Calculated properties

formula	symmetry	system	theory	remark	m_e* [m_0]	lab value
wurtzite ZnSe	P6₃mc	uniaxially strained by +3% along [112̄0], zero transverse strain	HSE06	-	0.13	unstrained ZnSe (phase not stated): electron mass 0.16 m_e (4.2 K, photoluminescence)
C5H7N11O6	P-1	-	optB88-vdW	-	4.50	-
BaSbAsO₆	P3̄1m	-	mBJ	-	0.80	-
Ga₅Al₃Te₃Se₅	P3m1	under an applied pressure of 0.5 GPa	GLLB-SC	doubtful	0.21	-
ZnCdSbN3	Cm	-	r²SCAN	doubtful: the gap is so narrow that the bands may be inverted	0.05	-
BiGaO₂S	P4mm	-	HSE06	-	0.31	-
Cu₂CdSiS₂Se₂	C2	under +0.75% shear between [100] and [010]	PBEsol+D3(BJ)	-	0.11	-
SiI3At	Pmn21	-	rev-vdW-DF2	-	1.34	-
Zr2Pt3SSe9	Cm	-	r2SCAN+D3(BJ)	-	0.69	-
Rb2MgCdF6	Fm-3m	+2% biaxial strain in the (001) plane	HLE16	-	0.83	-
CaAt₂	P3̄m1	biaxial ε_∥ = +2%, (0001) plane	HSE06+D3	-	0.22	-
W₃Se₃S₂Te	Cm	under +6.75% shear between [100] and [010]	r2SCAN+rVV10	-	0.62	-
MgLaLuO₄	Aem2	under an applied pressure of 4 GPa	AM05	-	1.21	-
MgMnSe2	P-4m2	+2% biaxial strain in the (001) plane	AM05	-	1.98	-
NbOBrI₂	C2/m	-	r2SCAN+D3(BJ)	-	2.16	-
Mg₂LuTaO₆	R3	-	HSE06	-	1.94	-
CaMg₅As₄	P3̄m1	biaxial ε_∥ = -1%, (0001) plane	mBJ	-	0.44	-
AuGaSTe	Cc	-	EV93	-	0.40	-
bcc Ar	Im-3m	-	r2SCAN+D3(BJ)	-	0.57	Ar (solid, Fm-3m): electron mass 0.45 m_e (from Wannier series of CH3I impurity, impurity exciton spectra)
C₁₂H₁₂Cl₄N₂Ni	P1̄	-	r2SCAN+rVV10	-	1.04	-
Ga3AlBP5	R3m	-	r2SCAN+SOC	-	0.22	-
CsRhS2	R3m	-	r2SCAN+rVV10	-	0.51	-
spinel ZnGa₂O₄	Fd3̄m	uniaxially strained by +1.6% along [001], zero transverse strain	HSE06	-	0.27	-
Ba₂AlSnP	P2₁/m	-	r²SCAN	doubtful: the gap is so narrow that the bands may be inverted	0.46	-
Au₂CdSiS₃Se	Cm	-	r²SCAN	-	0.45	-
BaMg₂Si₂O₇	C2/c	+1% strain applied along the [100] axis	r²SCAN	-	0.43	-
CoTeBr	P21/m	-	LDA	-	0.46	-
RbCaH₃	Pm3̄m	biaxial ε_∥ = +2.4%, (001) plane	AK13	doubtful	0.93	-
CsAlS₂	C2/c	in the CsAlSe₂ lattice	PBEsol	-	0.33	-
CsRbAgBi	P2₁/m	-	TASK	doubtful	0.62	-
SrCdGeSe₄	Ama2	-	HLE17	-	0.58	-
ordered Sr₀.₈Ba₀.₂S	I4/mmm	-	PBEsol	-	0.42	-